lithium niobate-structured LiTaO₃(11−20)–Ti(0001) interface | r2SCAN+rVV10 | interface spacing 1.21 Å
fluorite-structured CaF₂(111)–Ce(001) interface | r2SCAN+rVV10 | interface spacing 2.55 Å
olivine-structured Mg₂SiO₄(100)–Ta(110) interface | r2SCAN+rVV10 | interface spacing 2.30 Å
GeO₂(100) (rutile type)–Fe(110) interface | r2SCAN+rVV10 (remark: the interface didn't stay intact) | interface spacing 1.00 Å